crystal	space group	system	functional	remark	result
tetragonal NbRu₃Co₂Al₄	P4mm, no. 99	-	DFT-PBEsol	-	lattice constant a 2.996 Å; lattice constant c 14.54 Å; density 7.909 g/cm³; mean distance to the nearest neighbour 2.550 Å; shortest distance between two atoms 2.529 Å
CuZnGaSe3	Cm	Cd substituting for Zn, 1 in 6	GW (G0W0@r2SCAN)	-	calculated widest gap near the Fermi level 0.787 eV; calculated gap between filled and empty levels 0.787 eV
tetragonal V₂NiCu	P4/mmm, no. 123	(110)-oriented surface, 8.8-Å-thick slab	MACE-MPA-0 (machine-learned potential)	-	surface energy 2.14 J/m²
monoclinic In₃GaTeSe₃	Cm, no. 8	substitutional Br on the Te site (next to 3 In), 1 in every 6 substituted	HSE06+D3(BJ)	doubtful: it includes the strain energy of another functional's geometry	substitution energy 0.20 eV
monoclinic gallium(III) telluride (Ga₂Te₃)	Cm, no. 8	neutral Te vacancy (2-fold site), supercell of 35 atoms, under tellurium-rich conditions	DFT-HSE06	doubtful: it includes the strain energy of another functional's geometry	defect formation energy 1.05 eV
hexagonal TaIrRh	P6₃/mmc, no. 194	-	DFT-r2SCAN	-	lattice constant a 4.390 Å; lattice constant c 5.458 Å
rhombohedral Ti₄CuAl₃	R3m, no. 160	(11-20)-oriented surface, 7.1-Å-thick slab	optB88-vdW	-	density of states within about 0.2 eV of the Fermi level 1.030 states/eV per atom
trigonal TaMoAs₂	P-3m1, no. 164	substitutional Ti on the Mo site, 1 in every 9 substituted	DFT-PBEsol	-	density of states within about 0.4 eV of the Fermi level 0.419 states/eV per atom
triclinic Ca₂Mn₂O₂SSe	P1, no. 1	-	DFT-r2SCAN	-	calculated widest gap near the Fermi level 2.399 eV; calculated gap between filled and empty levels 2.399 eV
MoO3-II	P21/m	Au substituting for Mo, 1 in 8	rVV10	doubtful: the cell isn't fully relaxed	net spin moment of the cell 1 μB; largest spin moment on one atom 0.782 μB
Ca2LaTaO6	R-3	neutral O vacancy, 30-atom cell	DFT-HSE06	-	largest shift of a host atom 0.113 Å
Cd3ZnSn2O8	Pm	neutral O vacancy (site 3 of 8), 28-atom cell	DFT-PBEsol	-	calculated gap between filled and empty levels 0.000 eV
tetragonal NiCu₈	I4/mmm, no. 139	-	PET-OMat-S (machine-learned potential)	-	shear modulus (Hill average) 54.38 GPa; Young's modulus (Hill average) 145.6 GPa; elastic constant C11 243.9 GPa; elastic constant C12 77.05 GPa; elastic constant C13 131.5 GPa; elastic constant C33 188.8 GPa
tetragonal Ba₂InGa₇	P-4m2, no. 115	neutral O interstitial, 30-atom simulation cell	vdW-DF2	-	density of states within about 0.4 eV of the Fermi level 0.285 states/eV per atom
BaPtAl2	Cmcm	neutral Ba vacancy, 32-atom cell	DFT-HSE06	-	density of states within about 0.4 eV of the Fermi level 0.418 states/eV per atom
tetragonal yttrium disilicide	-	substitutional Pt on the Si site, 1 in every 20 substituted	vdW-DF3-opt1	-	density of states within about 0.4 eV of the Fermi level 0.422 states/eV per atom